Simulation summary

compound & system & method & remark & avg. F–Sr ICOHP, added F bonded to 2 Sr and 2 Ti [eV] & mean ICOBI bond order per F–Sr bond for added F bonded to 2 Sr and 2 Ti & mean ICOHP of the F–Ti bonds of added F with 2 Sr and 2 Ti neighbors [eV] & mean F-Ti bond order ICOBI for added F bonded to 2 Sr and 2 Ti \\
\hline
initially bare tetragonal SrTiO3(001), TiO2-ended, after replacing 0.8 O per nm² by 2 F each & 1.21 nm² cell & r2SCAN+rVV10 & from a provisional projection & -0.59 & 0.05 & -2.14 & 0.23 \\